{"formula": "clean (110)-oriented NiAl surface", "case": "O atom (in OH; bonded to H, and to Al and Ni of the surface; donating an H bond to O) of reacted acetic acid (split into C2H3O (on Al and Ni) and OH (on Al and Ni)), adsorption density 1.08 nm⁻²", "xc": "RPBE ΔSCF on r²SCAN+rVV10 geometries", "remark": "its lab check passed, but had no case like this; other products may be lower", "O 1s core-electron binding energy (CEBE) from EF on a scale anchored to one measured line [eV]": 531.28}
{"formula": "bare TiN(100)", "case": "bis(cyclopentadienyl)dihydridomolybdenum adsorbed on a full inhibitor layer of acetic acid (bound by AcOH → C2H3O2* + ½ H2; 5.6 per nm²), less one molecule per cell,, 1.78 nm² cell", "xc": "transition-state theory on optB88-vdW//r²SCAN+rVV10", "remark": "not checked against measurements; with estimated vibrations", "Arrhenius activation energy of molecular desorption at 250 °C [eV]": 1.20, "log10 k_des (k_des in s⁻¹) for desorption of the intact molecule at 150 °C": 2.7, "log10 k_des (k_des in s⁻¹) for desorption of the intact molecule at 250 °C": 5.5, "log10 k_des (k_des in s⁻¹) for desorption of the intact molecule at 350 °C": 7.3}
{"formula": "amorphous Ga2O3", "case": "O atom (neighbours Ga at 1.78 Å (which has 4 O), Ga at 1.78 Å (4 O); 3.63 Å from the defect) at an O vacancy (charge 0; the missing O was bonded to 3 Ga; nearest metals Ga at 1.3 Å, Ga at 1.7 Å, Ga at 2.4 Å, Ga at 3.3 Å and Ga at 3.7 Å)", "xc": "r²SCAN with a full core hole", "remark": "such values missed their lab check; a learned potential made the glass", "O K-edge absorption onset shift relative to the same atom without the defect [eV]": -1.22, "O K-edge absorption centroid shift relative to the same atom without the defect [eV]": -0.14}
{"formula": "hydroxylated monoclinic HfO₂ (1̄11) facet with 2.3 terminal OH and 2.3 μ-OH groups per nm²", "case": "surface Hf atom (bonded to 6 O, and to N of the adsorbate; 1.5 Å below the adsorbate-free surface's top heavy atom) beside intact adsorbed SiMe3(NHSiMe3), adsorption density 0.76 nm⁻²", "xc": "PBEsol ΔSCF on r²SCAN+rVV10 geometries", "remark": "its lab check passed, but had no case like this; its calibration, in a metal, may not carry over; less sure for a transition metal in a compound", "Hf 4f7/2 core-level binding energy (CLBE, from the surface's pre-adsorption vacuum level, aligned to one measured peak) [eV]": 21.09}
{"formula": "the reaction CH3CH2CH2* → CH3CHCH2* + H* on Si-terminated Mo3Si(110)", "xc": "harmonic transition-state theory on r²SCAN+rVV10//rev-vdW-DF2", "remark": "the same calculation in rev-vdW-DF2 missed its lab check on barriers", "200 °C forward rate constant, log10(k/s⁻¹)": 1.5, "300 °C forward rate constant, log10(k/s⁻¹)": 3.4, "400 °C forward rate constant, log10(k/s⁻¹)": 4.8, "log10 of the reverse rate constant in s⁻¹ at 300 °C, per site at unit coverages": 9.9}
{"formula": "beta-MoSi2", "sg": "P6222", "case": "Cl on Si's site", "xc": "DFT (r2SCAN)", "shortest Cl–Mo bond length, q = -1 [angstrom]": 2.44, "off-center displacement of Cl (charge state -1) [angstrom]": 0.31, "shortest Cl–Mo bond length, q = -3 [angstrom]": 2.37, "off-center displacement of Cl (charge state -3) [angstrom]": 0.32}
{"formula": "amorphous In-Ga-Zn oxide (In:Ga:Zn = 2:2:1)", "case": "O atom (bonded to 2 Ga and 1 Zn; 2.70 Å from the defect) at interstitial H (charge -1; as a hydroxyl; nearest metals Zn at 2.4 Å, Ga at 2.5 Å, In at 2.5 Å, In at 3.0 Å and Ga at 3.2 Å)", "xc": "LAK on r²SCAN geometries", "remark": "such values missed their lab check; a learned potential made the glass; it may ionize in a larger cell; metals trap two of the electrons, and in HSE06 such forms are almost never as stable as charge +1", "¹⁷O quadrupolar coupling constant C_Q [MHz]": 4.60}
{"formula": "Ru(cymene)(tmm) adsorbed on Ru(0001) precovered with 10.1 H per nm²", "case": "1.59 nm² cell, cymene: p-cymene, tmm: trimethylenemethane", "xc": "optB88-vdW//rev-vdW-DF2", "remark": "the same calculation in rev-vdW-DF2 missed its lab check on clean surfaces; the search may have missed a lower arrangement of the layer", "binding energy to the surface (negative if bound) [eV]": -1.24, "change in adsorption energy relative to the clean surface (positive = weaker binding) [eV]": 0.49}
{"formula": "reaction MoO2Cl2(g) + 3/2 Si2H6(g) → Mo(s) + SiCl2(g) + 2 SiO(g) + 9/2 H2(g)", "xc": "rev-vdW-DF2", "remark": "this method missed its lab check, putting depositions too far uphill", "electronic reaction energy ΔEr [eV]": 2.76, "reaction Gibbs energy at 200 °C with all gaseous species at partial pressures of 1 bar [eV]": -0.45, "reaction Gibbs energy at 300 °C with all gaseous species at partial pressures of 1 bar [eV]": -1.06, "reaction Gibbs energy at 400 °C with all gaseous species at partial pressures of 1 bar [eV]": -1.67}
{"formula": "initially bare NiO(100), after replacing 0.7 O per nm² by 2 Cl each", "case": "reaction O(surface) + Cl2(g) → 2 Cl(surface) + 1/2 O2(g), A = 1.38 nm² per surface cell", "xc": "r²SCAN+rVV10", "remark": "not checked against measurements", "average reaction energy from zero to this coverage [eV]": -0.74}
{"formula": "amorphous mixed oxide of indium, gallium and zinc in the atomic proportions 3:1:2", "case": "In atom (neighbours O at 2.14, 2.16, 2.18, 2.30, 2.39 and 2.54 Å; nearest metal In at 3.04 Å; 4.88 Å from the defect) at an O vacancy (charge +1; the missing O was bonded to 3 In and 1 Ga; nearest metals In at 2.0 Å, In at 2.2 Å, In at 2.3 Å, Ga at 2.9 Å and Zn at 3.2 Å)", "xc": "HSE06 on r²SCAN geometries", "remark": "a learned potential made the glass; this form is never the stable one in HSE06", "s-orbital spin population in the atom's PAW sphere [electrons]": 0.002, "α minus β p-electron population in the atom's PAW sphere [electrons]": 0.000, "local d spin magnetization in the PAW sphere [electrons]": 0.000}
{"formula": "Hf(NEtMe)4 adsorbed on hydroxylated bixbyite Y2O3(111), with 3.1 bridging OH per nm²", "case": "molecularly adsorbed at 0.52 per nm²", "xc": "rev-vdW-DF2//r²SCAN+rVV10", "remark": "not checked against measurements; at best metastable, as a reacted form is lower in r2SCAN+rVV10; a bond of the surface opens", "ΔE_ads (negative means binding) [eV]": -1.65}
{"formula": "MoO(HCl)(NH)/β-Mo₂N(001) (mixed Mo/N termination)", "xc": "optB88-vdW//rev-vdW-DF2", "remark": "the same calculation in rev-vdW-DF2 missed its lab check; some starts fell apart, so it may be short-lived", "formation energy referenced to solid Mo and gas-phase HCl, NH₃, H₂O and H₂ [eV]": -1.95}
{"formula": "bare α-Al₂O₃ (0001) substrate", "case": "surface O atom (bonded to 3 Al, and to Hf of the adsorbate; 0.1 Å below the adsorbate-free surface's top heavy atom; one of 3 alike) beside intact adsorbed HfCl4, adsorption density 0.73 nm⁻²", "xc": "HSE06 ΔSCF on r²SCAN+rVV10 geometries", "remark": "its lab check passed, but had no case like this; at best metastable, as a reacted form is lower", "O 1s core-level binding energy (CLBE, from the surface's pre-adsorption vacuum level, aligned to one measured peak) [eV]": 536.41, "O 1s BE shift from the substrate signal [eV]": 1.18}
{"formula": "HfO₂/SiO₂ on (001) Si₀.₅Ge₀.₅ coherently strained to silicon", "case": "model's 10 Ge atoms bonded to two Ge and two Si in the Si0.5Ge0.5 in a stack", "xc": "PBEsol on HSE06 geometries", "remark": "atoms' shifts narrowly missed their lab check; one small model of the interface; the alloy is an ordered stand-in", "mean Ge 2p chemical shift (initial state) from the average binding energy in the bulk-like Si₀.₅Ge₀.₅ region [eV]": -0.06, "minimum Ge 2p binding-energy shift in the initial-state approximation, referenced to the mean line inside the Si₀.₅Ge₀.₅ [eV]": -0.19, "maximum germanium 2p binding-energy shift neglecting final-state relaxation, relative to the Si₀.₅Ge₀.₅-interior mean [eV]": -0.02}
{"formula": "the gas-phase oxidative addition PtCl2(CO) + NH3 → PtH(NH2)Cl2(CO)", "xc": "ωB97M-V//ωB97X-D3(BJ)", "remark": "this method missed its lab check on transition metals' reaction enthalpies", "reaction enthalpy ΔHr (298 K) [kJ mol⁻¹]": 26.7, "ΔGr at 1 bar and 100 °C [kJ mol⁻¹]": 83.9, "ΔGr at 1 bar and 200 °C [kJ mol⁻¹]": 98.9, "ΔGr at 1 bar and 300 °C [kJ mol⁻¹]": 113.6, "ΔGr at 1 bar and 400 °C [kJ mol⁻¹]": 128.0}
{"formula": "zinc blende AlN with Sc on 33.3% of the cation sites", "case": "stress-free, one quasi-random Al32Sc16N48 cell", "xc": "DFT (r2SCAN)", "remark": "not checked against measurements", "energy relative to the wurtzite phase [meV per formula unit]": 118.1}
{"formula": "free-standing (110) slab of polar orthorhombic (Pca21) ZrO₂ with 8 cation layers", "case": "P ∥ c, 5 H₂O(ads) per face, 37 Å² cell", "xc": "r²SCAN+rVV10", "remark": "not checked against measurements", "fraction of the bulk polar displacement present at the slab centre, along the bulk polar direction [%]": 94, "modulus of the in-plane polar displacement uIP (cations relative to anions, slab centre) [angstrom]": 0.270, "out-of-plane polar displacement of cations relative to anions at the film centre (magnitude) [angstrom]": 0.000}
{"formula": "(Ca, Si)-codoped w-AlN with Ca on 8.33% and Si on 8.33% of cation sites", "case": "(0001) film, εxx = εyy = 0%, single SQS cell (Al₄₀Ca₄Si₄N₄₈), lowest unconstrained switching pathway found, 48 f.u. switched", "xc": "DFT (LDA)", "remark": "not checked against measurements", "ΔEsw (switching barrier) [meV per formula unit]": 79.6}
{"formula": "dried a-SiO₂ substrate with strained Si exposed at the surface and free OH at 1.4 groups/nm²", "case": "reaction MoCl5 → MoCl4* + Cl* at a full inhibitor layer of butanethiol (bound by BuSH → C4H9S* + H*; 0.7 per nm²), A = 1.45 nm², P = 10 Pa", "xc": "transition-state theory on optB88-vdW//r²SCAN+rVV10", "remark": "not checked against measurements; one patch of a glass that a learned potential made; the product can fall back, so it assumes a further step that takes 1 s; the slab has a lower form; with estimated vibrations", "log10 of the net rate per site in s⁻¹ at 250 °C, for this reaction in the absence of competing ones": -2.5, "log10 of the net rate per site in s⁻¹ at 400 °C, for this reaction in the absence of competing ones": -4.9, "log10 of the net rate per site in s⁻¹ at 550 °C, for this reaction in the absence of competing ones": -6.4}
{"formula": "bixbyite In₂O₃", "sg": "No. 206", "case": "F-vacancy pair (F_O–v_In), charge -1, spin 1/2, on the In site with 6 O at a mean 2.19 Å, about C1 symmetry, nucleus: In with 6 O at 2.08 to 2.22 Å, 2.17 Å from the atom with the most spin", "xc": "PBEsol on HSE06 geometries", "remark": "this charge is never the stable one; the isotropic part lacks core polarization", "indium-115 isotropic HFC constant [MHz]": -116, "axial hyperfine parameter b for indium-115 (with A∥ = a + 2b) [MHz]": -2.46}
{"formula": "amorphous Al3O3N", "case": "reaction Al-N + H2O → Al-OH + H-N of one molecule with one Al-N bond, at one 1.89 Å bond picked as typical, with the attacked Al bonded to 2 O and 2 N, and the leaving N to 4 Al at angles of 95°, 105° and 127° to the bond", "xc": "rev-vdW-DF2 on r²SCAN+rVV10 geometries", "remark": "the same calculation in r2SCAN+rVV10 missed its lab check on reaction energies; a learned potential made the glass; other bonds change too; the search is unsure in glasses with a metal; the molecule falls apart with no barrier; the attacked bond doesn't fully break", "ΔEr with respect to the isolated gas molecule and the empty glass host (exothermic if < 0) [eV]": 0.63}
{"formula": "ZrO₂:(Sc,F) in the polar Pca2₁ phase, 3.12% cation-site Sc and 1.56% anion-site F", "case": "cell and ions relaxed to zero stress, single Zr₃₁ScO₆₃F SQS cell, single-domain state, 1 along the long axis, 3 along P measured from the fluorite phase", "xc": "hybrid DFT (HSE06)", "remark": "not checked against measurements", "C11 [GPa]": 350, "C22 [GPa]": 400, "C33 [GPa]": 394, "C23 [GPa]": 130, "C13 [GPa]": 99, "C12 [GPa]": 133}
{"formula": "(Zn, Sn)-codoped w-AlN with Zn on 8.33% and Sn on 8.33% of cation sites", "case": "0 GPa, Al₄₀Zn₄Sn₄N₄₈ quasirandom supercell, single configuration", "xc": "DFT (r2SCAN)", "longitudinal bulk acoustic wave velocity along the c axis, open circuit [km/s]": 9.77}